Relaxed structures from a DFT study of a Si dangling bond (backed by three C) near the interface of SiO2 on the polar faces of 4H-SiC (model 3)

They can include metastable forms and reference structures, such as a clean host or a free molecule. Learned potentials proposed many of the starting structures, and made any amorphous part.

A reaction's end (C91ClH8O62Si119, net moment 1 μB), relaxed in r2SCAN:
281
Lattice="11.0972 0 0 -0.4268 11.089 0 -0.2774 0.1456 26.3739" pbc="T T T"
C 4.128 4.498 0.6
C 3.279 7.486 0.583
C 0.04 0.055 0.731
C 8.036 0.79 0.657
C 5.032 1.528 0.684
C 1.961 2.187 0.736
C 10.132 3.015 0.713
C 7.138 3.766 0.665
C 1.158 5.224 0.73
C 6.316 6.711 0.748
C 5.513 9.648 0.665
C 9.3 5.97 0.779
C 0.336 8.176 0.776
C 8.513 8.985 0.808
C 2.418 10.412 0.825
Si 3.718 2.753 1.222
Si 9.774 1.266 1.259
Si 6.74 2.029 1.295
Si 0.729 3.501 1.319
Si 8.851 4.245 1.307
Si 5.854 4.984 1.294
Si 2.869 5.741 1.255
Si 8.032 7.207 1.33
Si 5.017 7.944 1.291
Si 4.191 10.887 1.267
Si -0.102 6.459 1.353
Si 2.031 8.661 1.36
Si 10.232 9.449 1.392
Si 7.177 10.187 1.357
Si 1.627 0.547 1.604
C 9.731 1.279 3.185
C 6.728 2.024 3.184
C 3.724 2.763 3.151
C 0.748 3.502 3.213
C 8.856 4.24 3.201
C 5.861 4.983 3.182
C 2.886 5.733 3.166
C -0.096 6.463 3.237
C 8.018 7.22 3.216
C 5.011 7.944 3.186
C 2.041 8.669 3.247
C 7.167 10.166 3.228
C 4.17 10.891 3.184
C 10.178 9.429 3.269
C 1.615 0.546 3.394
Si 6.302 0.301 3.835
Si 8.441 2.512 3.822
Si 5.438 3.259 3.806
Si 2.459 4.004 3.814
Si 10.567 4.739 3.846
Si 7.578 5.479 3.824
Si 4.585 6.218 3.819
Si 6.725 8.435 3.836
Si 3.744 9.172 3.848
Si 3.345 1.051 3.871
Si 0.312 1.796 3.891
Si 1.611 6.947 3.858
Si 9.727 7.699 3.866
Si 0.768 9.889 3.932
Si 8.881 10.656 3.859
C 6.301 0.298 5.729
C 8.437 2.516 5.722
C 5.442 3.26 5.706
C 2.463 4.004 5.719
C 10.573 4.744 5.741
C 7.578 5.48 5.721
C 4.587 6.221 5.716
C 6.722 8.432 5.73
C 3.74 9.177 5.744
C 3.329 1.049 5.758
C 0.321 1.792 5.771
C 1.611 6.955 5.752
C 9.72 7.699 5.757
C 0.761 9.905 5.805
C 8.869 10.652 5.752
Si 6.724 2.027 6.338
Si 8.864 4.248 6.345
Si 5.866 4.988 6.337
Si 1.611 0.558 6.393
Si 9.713 1.289 6.372
Si 3.742 2.778 6.357
Si 0.758 3.518 6.373
Si 2.888 5.725 6.364
Si -0.095 6.469 6.378
Si 8.008 7.205 6.357
Si 5.014 7.94 6.36
Si 2.041 8.673 6.399
Si 10.143 9.419 6.401
Si 7.156 10.153 6.359
Si 4.172 10.898 6.372
C 9.715 1.286 8.248
C 6.72 2.025 8.221
C 3.733 2.777 8.24
C 8.87 4.254 8.227
C 5.862 4.99 8.224
C 8.012 7.209 8.242
C 5.008 7.939 8.248
C 7.155 10.146 8.247
C 1.604 0.559 8.286
C 0.761 3.518 8.262
C 2.883 5.729 8.255
C -0.091 6.48 8.27
C 2.033 8.679 8.289
C 10.143 9.425 8.293
C 4.161 10.897 8.254
Si 7.155 3.759 8.827
Si 10.988 0.064 8.92
Si 8.007 0.788 8.852
Si 5.002 1.542 8.863
Si 2.039 2.288 8.91
Si 10.146 3.011 8.865
Si 4.152 4.494 8.879
Si 1.181 5.244 8.903
Si 9.297 5.985 8.873
Si 6.304 6.717 8.858
Si 3.305 7.443 8.914
Si 0.327 8.202 8.938
Si 8.441 8.922 8.912
Si 5.443 9.662 8.875
Si 2.455 10.407 8.908
C 7.999 0.779 10.724
C 4.99 1.542 10.747
C 10.146 3.005 10.743
C 7.158 3.764 10.691
C 6.309 6.721 10.735
C 10.98 0.074 10.83
C 2.041 2.295 10.82
C 4.142 4.496 10.774
C 1.175 5.248 10.802
C 9.312 5.992 10.759
C 3.293 7.44 10.826
C 8.448 8.915 10.829
C 5.437 9.657 10.76
C 2.449 10.411 10.802
C 0.329 8.219 10.861
Si 6.718 2.03 11.275
Si 8.877 4.256 11.306
Si 5.869 4.993 11.301
Si 1.602 0.566 11.433
Si 9.665 1.306 11.412
Si 0.736 3.525 11.407
Si 8.015 7.167 11.425
Si 5.017 7.926 11.385
Si 7.146 10.15 11.381
Si 4.163 10.898 11.381
Si 3.757 2.786 11.461
Si 2.868 5.709 11.472
Si -0.09 6.485 11.454
Si 2.043 8.703 11.488
Si 10.141 9.448 11.512
C 6.712 2.012 13.085
C 8.902 4.272 13.13
C 5.85 4.998 13.118
C 1.603 0.598 13.316
C 9.613 1.324 13.329
C 0.706 3.531 13.29
C 5.021 7.895 13.26
C 7.127 10.131 13.257
C 4.177 10.893 13.262
C 3.788 2.792 13.443
C 2.862 5.688 13.438
C -0.061 6.492 13.371
C 8.008 7.122 13.351
C 2.072 8.731 13.426
C 10.142 9.488 13.486
Si 6.302 0.353 13.763
Si 0.238 1.805 13.832
Si 6.731 8.373 13.838
Si 3.356 1.036 13.915
Si 8.281 2.669 13.851
Si 5.643 3.313 13.886
Si 10.51 4.77 13.89
Si 7.528 5.278 13.877
Si 4.631 6.153 13.864
Si 2.386 3.924 14.041
Si 1.643 7.006 14.037
Si 9.706 7.693 13.969
Si 3.845 9.173 13.959
Si 8.759 10.704 13.987
Si 0.804 10.006 14.07
C 7.159 3.741 15.105
O 6.363 0.592 15.382
O 0.098 1.856 15.446
O 3.429 0.86 15.54
O 10.216 4.842 15.525
O 4.867 5.954 15.476
O 6.697 8.284 15.463
O 4.211 9.154 15.594
O 8.398 10.834 15.602
O 2.049 3.636 15.676
O 1.745 7.196 15.678
O 1.037 10.252 15.712
H 7.165 3.736 16.191
Si 7.045 11.175 16.441
Si 1.017 2.637 16.516
Si 5.541 8.77 16.489
Si 2.419 0.169 16.597
Cl 9.597 8.581 17.026
Si 10.518 4.865 17.114
Si 4.716 6.064 17.074
Si 1.853 6.751 17.231
O 1.71 1.44 17.341
O 6.275 9.993 17.266
O 7.837 1.261 17.471
O -0.005 3.402 17.507
O 0.605 5.836 17.529
O 3.181 5.886 17.48
O 5.215 7.554 17.506
O 5.506 4.876 17.815
O 2.736 10.527 17.821
H 9.72 9.432 17.985
O 9.334 5.451 18.053
O 1.818 7.843 18.424
Si 7.568 1.692 18.983
O 7.016 3.205 19.074
Si 5.694 4.122 19.232
Si 2.581 10.512 19.434
Si 9.644 6.207 19.483
O 4.439 3.181 19.643
O 10.547 7.569 19.574
O 6.507 0.686 19.703
O 8.975 1.611 19.788
Si 0.942 8.187 19.754
O 1.148 9.811 19.834
O 3.816 9.582 19.947
O 8.188 6.616 20.036
O 3.07 0.918 20.074
O 10.428 5.077 20.363
O 5.93 5.244 20.369
O 5.929 7.899 20.495
Si 3.834 2.172 20.773
Si 6.773 6.554 20.8
Si 4.797 8.919 21.051
O 1.443 7.626 21.191
Si 6.266 0.601 21.317
Si 9.045 1.67 21.398
O 5.021 1.553 21.691
O 2.893 3.017 21.771
Si 10.356 4.457 21.849
O 5.569 10.161 21.769
O 9.414 3.15 21.885
O 10.122 0.624 21.981
O 7.599 1.218 21.996
O 2.812 5.661 22.11
O 3.892 8.068 22.075
Si 2.526 7.244 22.321
O 7.095 6.399 22.385
O 0.688 4.127 22.498
Si 2.293 4.227 22.651
O 9.634 5.562 22.758
O 8.748 9.621 23.249
Si 8.255 5.998 23.428
Si 9.508 11.042 23.433
O 2.039 7.582 23.866
O -0.118 11.018 24.099
O 2.714 4.172 24.23
O 8.675 7.272 24.312
O 9.037 0.823 24.449
Si 8.065 8.734 24.418
O 7.777 4.907 24.491
O 6.458 8.615 24.517
O 5.287 4.125 24.601
O 7.154 2.429 24.653
O 3.968 9.111 24.682
O 5.966 11.103 24.654
O 4.096 6.401 24.758
Si 3.929 4.818 25.11
Si 3.185 7.728 25.056
Si 7.602 0.989 25.178
Si 6.766 3.874 25.188
Si 5.393 9.675 25.185
Si 0.827 0.392 25.549
O 1.366 1.967 25.689
O 8.548 9.44 25.782
O 1.75 10.548 25.774
H 4.76 1.656 25.959
H 9.887 3.185 25.988
H 0.829 5.365 26.004
H 6.057 6.855 26.027
H 9.058 6.13 26.064
H 0.058 8.333 26.052

A reaction's end (C91ClH8O62Si119, net moment 1 μB), relaxed in r2SCAN:
281
Lattice="11.0972 0 0 -0.4268 11.089 0 -0.2774 0.1456 26.3739" pbc="T T T"
C 4.122 4.5 0.595
C 3.272 7.489 0.577
C 0.036 0.057 0.736
C 8.03 0.792 0.66
C 5.028 1.529 0.687
C 1.957 2.188 0.74
C 10.127 3.017 0.716
C 7.133 3.767 0.669
C 1.152 5.225 0.732
C 6.311 6.713 0.747
C 5.507 9.649 0.663
C 9.296 5.971 0.782
C 0.331 8.177 0.779
C 8.508 8.988 0.809
C 2.414 10.414 0.83
Si 3.714 2.756 1.223
Si 9.77 1.267 1.262
Si 6.736 2.03 1.298
Si 0.724 3.502 1.323
Si 8.847 4.246 1.31
Si 5.848 4.985 1.294
Si 2.864 5.744 1.253
Si 8.027 7.208 1.331
Si 5.01 7.945 1.288
Si 4.187 10.888 1.269
Si -0.106 6.46 1.355
Si 2.027 8.661 1.362
Si 10.227 9.45 1.394
Si 7.172 10.188 1.357
Si 1.623 0.548 1.608
C 9.728 1.28 3.189
C 6.725 2.025 3.188
C 3.721 2.765 3.153
C 0.745 3.502 3.217
C 8.853 4.24 3.205
C 5.857 4.984 3.184
C 2.882 5.734 3.167
C -0.099 6.463 3.24
C 8.014 7.22 3.218
C 5.007 7.945 3.186
C 2.037 8.669 3.25
C 7.163 10.167 3.23
C 4.167 10.892 3.187
C 10.175 9.429 3.272
C 1.612 0.547 3.398
Si 6.299 0.302 3.838
Si 8.438 2.513 3.826
Si 5.435 3.26 3.808
Si 2.457 4.005 3.816
Si 10.563 4.74 3.85
Si 7.575 5.479 3.826
Si 4.581 6.219 3.82
Si 6.721 8.436 3.837
Si 3.741 9.172 3.849
Si 3.342 1.052 3.874
Si 0.309 1.797 3.895
Si 1.609 6.947 3.861
Si 9.724 7.7 3.868
Si 0.766 9.889 3.934
Si 8.878 10.656 3.862
C 6.3 0.298 5.732
C 8.435 2.516 5.726
C 5.441 3.26 5.71
C 2.461 4.004 5.723
C 10.571 4.743 5.745
C 7.576 5.479 5.724
C 4.585 6.22 5.72
C 6.72 8.431 5.733
C 3.739 9.177 5.747
C 3.328 1.049 5.761
C 0.319 1.791 5.776
C 1.61 6.954 5.755
C 9.718 7.698 5.761
C 0.76 9.904 5.808
C 8.868 10.651 5.755
Si 6.722 2.026 6.342
Si 8.862 4.247 6.349
Si 5.864 4.988 6.341
Si 1.61 0.557 6.396
Si 9.712 1.289 6.375
Si 3.74 2.777 6.361
Si 0.757 3.518 6.378
Si 2.886 5.724 6.368
Si -0.097 6.468 6.381
Si 8.006 7.204 6.36
Si 5.013 7.939 6.363
Si 2.04 8.672 6.402
Si 10.142 9.418 6.404
Si 7.155 10.152 6.362
Si 4.17 10.897 6.375
C 6.72 2.023 8.226
C 3.733 2.776 8.244
C 8.87 4.253 8.233
C 5.862 4.989 8.23
C 8.012 7.206 8.246
C 1.605 0.558 8.29
C 9.715 1.285 8.252
C 0.761 3.518 8.269
C 2.881 5.727 8.261
C -0.092 6.478 8.274
C 5.009 7.936 8.254
C 2.034 8.677 8.292
C 10.144 9.423 8.296
C 7.155 10.144 8.25
C 4.161 10.895 8.258
Si 7.154 3.757 8.832
Si 10.988 0.063 8.923
Si 8.007 0.787 8.857
Si 5.003 1.54 8.867
Si 2.04 2.287 8.914
Si 10.145 3.008 8.871
Si 4.152 4.493 8.884
Si 1.179 5.243 8.911
Si 9.298 5.983 8.878
Si 6.307 6.716 8.865
Si 3.305 7.441 8.918
Si 0.328 8.199 8.941
Si 8.441 8.92 8.914
Si 5.443 9.661 8.879
Si 2.456 10.405 8.911
C 8 0.776 10.73
C 7.159 3.761 10.697
C 6.315 6.72 10.746
C 10.981 0.073 10.833
C 4.992 1.539 10.751
C 2.043 2.293 10.823
C 10.146 3 10.751
C 4.144 4.494 10.779
C 1.172 5.247 10.815
C 9.314 5.99 10.767
C 3.295 7.436 10.829
C 8.451 8.912 10.828
C 5.439 9.654 10.764
C 2.451 10.408 10.806
C 0.332 8.213 10.864
Si 6.719 2.027 11.282
Si 8.877 4.253 11.313
Si 5.872 4.991 11.31
Si 1.605 0.564 11.435
Si 9.665 1.301 11.421
Si 0.737 3.52 11.413
Si 8.02 7.168 11.434
Si 5.018 7.924 11.39
Si 7.149 10.146 11.384
Si 4.167 10.895 11.387
Si 3.759 2.784 11.466
Si 2.871 5.706 11.477
Si -0.092 6.483 11.468
Si 2.046 8.7 11.492
Si 10.145 9.448 11.503
C 6.714 2.008 13.092
C 8.903 4.266 13.136
C 5.857 4.998 13.127
C 1.606 0.594 13.317
C 9.613 1.313 13.345
C 0.709 3.524 13.293
C 5.021 7.891 13.263
C 7.133 10.124 13.258
C 4.185 10.89 13.268
C 3.792 2.789 13.446
C 2.864 5.681 13.436
C -0.073 6.498 13.407
C 8.028 7.129 13.372
C 2.075 8.725 13.43
C 10.149 9.477 13.466
Si 6.314 0.345 13.77
Si 0.241 1.799 13.841
Si 6.729 8.37 13.844
Si 3.36 1.031 13.916
Si 8.282 2.663 13.861
Si 5.646 3.31 13.893
Si 10.511 4.756 13.901
Si 7.536 5.274 13.891
Si 4.631 6.148 13.87
Si 2.388 3.918 14.047
Si 1.655 6.999 14.049
Si 9.712 7.713 13.986
Si 3.847 9.171 13.964
Si 8.768 10.682 13.994
Si 0.808 10 14.067
C 7.162 3.735 15.113
O 6.417 0.569 15.387
O 3.431 0.849 15.538
O 0.106 1.846 15.455
O 10.227 4.766 15.532
O 4.855 5.946 15.482
O 6.668 8.274 15.465
O 4.201 9.161 15.599
O 8.436 10.733 15.622
O 2.053 3.628 15.679
O 1.813 7.167 15.683
O 1.03 10.245 15.709
Cl 9.694 7.82 16.053
H 7.169 3.726 16.198
Si 1.024 2.628 16.527
Si 5.525 8.766 16.498
Si 7.087 11.128 16.452
Si 2.417 0.158 16.594
Si 10.527 4.843 17.121
Si 4.721 6.052 17.083
Si 1.875 6.725 17.239
O 1.724 1.433 17.344
O 6.283 9.97 17.279
O 7.884 1.226 17.464
O 0.009 3.385 17.53
O 0.623 5.811 17.518
O 3.195 5.852 17.515
O 5.198 7.549 17.511
O 5.541 4.876 17.808
O 2.746 10.517 17.808
H 10.022 10.476 18.026
O 9.342 5.423 18.063
O 1.83 7.836 18.412
Si 7.598 1.669 18.97
O 7.04 3.182 19.041
Si 5.727 4.107 19.218
O 10.517 7.619 19.426
Si 2.596 10.517 19.422
Si 9.642 6.234 19.462
O 4.466 3.172 19.622
O 6.532 0.672 19.693
Si 0.915 8.204 19.711
O 8.998 1.602 19.783
O 1.168 9.817 19.827
O 3.844 9.598 19.919
O 8.189 6.643 20.02
O 3.081 0.924 20.059
O 5.969 5.217 20.365
O 10.449 5.159 20.385
O 5.906 7.872 20.514
Si 3.853 2.173 20.756
Si 6.783 6.545 20.798
Si 4.788 8.921 21.043
O 1.367 7.618 21.165
Si 6.282 0.592 21.306
Si 9.055 1.684 21.391
O 5.036 1.546 21.674
O 2.924 3.036 21.752
O 9.403 3.182 21.842
Si 10.364 4.475 21.844
O 5.578 10.153 21.763
O 10.136 0.657 21.999
O 7.61 1.218 21.989
O 3.829 8.1 22.044
O 2.78 5.681 22.094
Si 2.472 7.263 22.293
O 7.121 6.386 22.378
O 0.694 4.101 22.472
Si 2.297 4.233 22.63
O 9.662 5.555 22.799
O 8.74 9.638 23.249
Si 8.269 5.998 23.438
Si 9.505 11.056 23.439
O 2.017 7.596 23.852
O -0.123 11.015 24.108
O 2.716 4.176 24.21
O 8.677 7.283 24.312
Si 8.06 8.743 24.416
O 9.036 0.835 24.459
O 7.779 4.914 24.503
O 6.454 8.617 24.515
O 5.287 4.139 24.6
O 7.145 2.432 24.655
O 4.078 6.407 24.748
O 3.962 9.114 24.674
O 5.965 11.104 24.655
Si 3.169 7.734 25.041
Si 3.922 4.824 25.102
Si 7.597 0.994 25.18
Si 6.763 3.879 25.191
Si 5.387 9.676 25.181
Si 0.824 0.393 25.554
O 1.363 1.968 25.693
O 8.54 9.446 25.783
O 1.748 10.55 25.778
H 4.758 1.658 25.961
H 9.883 3.187 25.992
H 0.821 5.365 26.006
H 6.052 6.856 26.026
H 9.055 6.132 26.067
H 0.053 8.334 26.055

A reaction's end (C91ClH8O62Si119, net moment 1 μB), relaxed in r2SCAN:
281
Lattice="11.0972 0 0 -0.4268 11.089 0 -0.2774 0.1456 26.3739" pbc="T T T"
C 4.12 4.503 0.597
C 3.272 7.491 0.577
C 0.036 0.059 0.736
C 8.03 0.795 0.66
C 5.026 1.532 0.687
C 1.956 2.191 0.74
C 10.127 3.02 0.716
C 7.131 3.769 0.671
C 1.152 5.228 0.733
C 6.31 6.715 0.748
C 5.506 9.652 0.663
C 9.296 5.974 0.781
C 0.331 8.179 0.779
C 8.508 8.989 0.808
C 2.413 10.416 0.83
Si 3.713 2.759 1.224
Si 9.77 1.271 1.261
Si 6.735 2.033 1.299
Si 0.723 3.505 1.323
Si 8.846 4.249 1.31
Si 5.847 4.988 1.295
Si 2.863 5.746 1.254
Si 8.027 7.21 1.331
Si 5.01 7.947 1.287
Si 4.187 10.891 1.269
Si -0.107 6.463 1.357
Si 2.027 8.663 1.361
Si 10.227 9.453 1.393
Si 7.171 10.191 1.356
Si 1.623 0.551 1.608
C 9.728 1.284 3.188
C 6.724 2.028 3.188
C 3.72 2.768 3.155
C 0.744 3.506 3.218
C 8.852 4.244 3.205
C 5.857 4.987 3.185
C 2.882 5.737 3.168
C -0.099 6.466 3.241
C 8.015 7.222 3.218
C 5.007 7.947 3.186
C 2.038 8.671 3.249
C 7.163 10.169 3.229
C 4.167 10.894 3.186
C 10.175 9.432 3.272
C 1.612 0.551 3.398
Si 6.298 0.305 3.836
Si 8.437 2.516 3.826
Si 5.434 3.263 3.809
Si 2.455 4.008 3.819
Si 7.574 5.481 3.827
Si 4.581 6.221 3.822
Si 6.721 8.438 3.836
Si 3.741 9.174 3.849
Si 3.342 1.055 3.874
Si 0.309 1.801 3.895
Si 10.563 4.742 3.851
Si 1.609 6.949 3.862
Si 9.724 7.702 3.869
Si 0.767 9.893 3.932
Si 8.878 10.66 3.86
C 6.298 0.303 5.729
C 8.435 2.52 5.726
C 5.44 3.264 5.711
C 2.459 4.007 5.726
C 10.569 4.745 5.748
C 7.576 5.481 5.726
C 4.585 6.222 5.722
C 6.721 8.433 5.732
C 3.74 9.178 5.746
C 3.329 1.054 5.762
C 0.32 1.796 5.776
C 1.61 6.955 5.758
C 9.719 7.701 5.761
C 0.763 9.908 5.804
C 8.869 10.656 5.753
Si 6.721 2.031 6.342
Si 5.864 4.99 6.344
Si 1.611 0.561 6.394
Si 9.713 1.295 6.375
Si 3.74 2.783 6.364
Si 0.754 3.521 6.382
Si 8.861 4.249 6.352
Si 2.887 5.725 6.373
Si -0.098 6.47 6.384
Si 8.006 7.205 6.362
Si 5.014 7.941 6.363
Si 2.041 8.675 6.401
Si 10.146 9.423 6.397
Si 7.154 10.157 6.354
Si 4.17 10.9 6.371
C 6.718 2.03 8.227
C 3.732 2.784 8.248
C 8.867 4.255 8.237
C 5.863 4.991 8.234
C 7.153 10.151 8.236
C 1.607 0.563 8.288
C 9.717 1.294 8.252
C 0.756 3.521 8.276
C 2.884 5.727 8.269
C -0.093 6.479 8.278
C 8.013 7.208 8.251
C 5.009 7.936 8.254
C 2.034 8.679 8.29
C 10.15 9.43 8.285
C 4.16 10.896 8.252
Si 8.009 0.79 8.844
Si 7.155 3.765 8.842
Si 10.991 0.07 8.917
Si 4.998 1.541 8.86
Si 2.039 2.292 8.916
Si 10.138 3.018 8.886
Si 4.161 4.497 8.899
Si 1.18 5.246 8.916
Si 9.299 5.979 8.886
Si 6.305 6.713 8.871
Si 3.304 7.443 8.919
Si 0.328 8.201 8.938
Si 8.445 8.934 8.89
Si 5.443 9.662 8.871
Si 2.454 10.406 8.909
C 8.004 0.779 10.71
C 4.983 1.534 10.738
C 7.158 3.762 10.712
C -0.113 0.085 10.825
C 2.041 2.3 10.825
C 10.133 3.016 10.777
C 4.161 4.499 10.807
C 1.175 5.249 10.819
C 9.312 5.983 10.78
C 6.316 6.715 10.756
C 3.293 7.437 10.828
C 8.46 8.939 10.784
C 5.439 9.653 10.755
C 2.446 10.407 10.803
C 0.33 8.214 10.861
Si 6.714 2.018 11.252
Si 1.606 0.569 11.434
Si 9.662 1.304 11.419
Si 0.735 3.525 11.422
Si 8.857 4.255 11.374
Si 5.891 4.985 11.367
Si 8.032 7.211 11.383
Si 5.017 7.922 11.386
Si 7.154 10.153 11.357
Si 4.163 10.89 11.378
Si 3.76 2.782 11.467
Si 2.873 5.708 11.484
Si -0.091 6.482 11.471
Si 2.044 8.698 11.493
Si 10.149 9.46 11.485
C 6.701 1.977 13.043
C 8.85 4.277 13.242
C 5.909 4.986 13.223
C 7.139 10.134 13.226
C 1.605 0.6 13.318
C 9.607 1.317 13.34
C 0.705 3.529 13.301
C 8.055 7.228 13.258
C 5.022 7.883 13.257
C 4.177 10.876 13.258
C 3.795 2.782 13.444
C 2.866 5.678 13.437
C -0.076 6.496 13.409
C 2.072 8.718 13.434
C 10.161 9.496 13.448
Si 6.307 0.323 13.746
Si 0.235 1.804 13.846
Si 6.732 8.397 13.803
Si 3.361 1.024 13.912
Si 8.24 2.61 13.876
Si 5.649 3.245 13.902
Si 10.508 4.756 13.933
Si 7.591 5.509 13.883
Si 4.631 6.141 13.891
Si 9.722 7.742 13.952
Si 3.846 9.159 13.965
Si 8.77 10.684 13.977
Si 2.39 3.914 14.051
Si 1.653 6.992 14.058
Si 0.812 10.005 14.064
C 7.002 3.118 15.259
O 6.397 0.469 15.371
H 7.601 5.578 15.356
O 6.679 8.274 15.422
O 3.438 0.841 15.534
O 0.097 1.855 15.46
O 4.795 5.939 15.502
O 10.282 4.763 15.564
O 4.205 9.131 15.6
O 8.445 10.723 15.606
O 2.063 3.619 15.684
O 1.812 7.142 15.694
O 1.033 10.242 15.707
Cl 9.683 7.815 16.019
H 7.06 3.34 16.316
Si 7.091 11.087 16.439
Si 1.027 2.624 16.532
Si 5.545 8.738 16.48
Si 2.425 0.152 16.592
Si 4.721 6.04 17.1
Si 10.55 4.841 17.153
O 1.726 1.423 17.339
Si 1.882 6.73 17.259
O 6.31 9.926 17.279
O 7.878 1.179 17.462
O 5.24 7.527 17.505
O 0.031 3.38 17.556
O 0.637 5.813 17.567
O 3.203 5.87 17.57
O 5.542 4.848 17.798
O 2.756 10.518 17.809
O 9.352 5.423 18.077
O 1.825 7.863 18.41
Si 7.593 1.635 18.963
O 7.042 3.152 19.023
Si 5.738 4.088 19.211
O 10.515 7.636 19.427
Si 2.595 10.521 19.422
Si 9.649 6.247 19.469
O 4.474 3.166 19.631
O 6.521 0.652 19.696
Si 0.913 8.222 19.712
O 8.994 1.569 19.774
O 1.16 9.835 19.824
O 3.835 9.595 19.929
O 8.195 6.658 20.023
O 3.083 0.927 20.06
O 5.992 5.205 20.349
O 10.459 5.181 20.399
O 5.897 7.861 20.51
Si 3.857 2.17 20.764
Si 6.786 6.542 20.792
Si 4.784 8.912 21.046
O 1.366 7.635 21.165
Si 6.279 0.58 21.31
Si 9.053 1.674 21.38
O 5.035 1.536 21.682
O 2.928 3.036 21.758
O 9.396 3.18 21.81
Si 10.36 4.47 21.843
O 5.576 10.141 21.769
O 10.14 0.661 22
O 7.611 1.209 21.985
O 3.83 8.089 22.049
O 2.759 5.681 22.092
Si 2.465 7.264 22.294
O 7.118 6.381 22.374
O 0.687 4.083 22.474
Si 2.289 4.23 22.632
O 9.653 5.534 22.812
O 8.739 9.643 23.248
Si 8.263 5.997 23.439
Si 9.506 11.06 23.439
O 2.014 7.598 23.855
O -0.122 11.017 24.108
O 2.708 4.179 24.213
O 8.679 7.287 24.301
Si 8.061 8.746 24.414
O 9.037 0.837 24.461
O 7.76 4.929 24.513
O 6.455 8.62 24.515
O 5.277 4.128 24.604
O 7.151 2.438 24.654
O 4.077 6.406 24.747
O 3.963 9.114 24.674
O 5.965 11.108 24.655
Si 3.169 7.735 25.04
Si 3.917 4.824 25.103
Si 7.597 0.998 25.18
Si 6.756 3.881 25.194
Si 5.387 9.679 25.18
Si 0.824 0.396 25.555
O 1.363 1.971 25.693
O 8.542 9.445 25.783
O 1.748 10.552 25.779
H 4.756 1.661 25.962
H 9.883 3.19 25.991
H 0.821 5.369 26.007
H 6.052 6.858 26.026
H 9.055 6.135 26.067
H 0.052 8.335 26.055
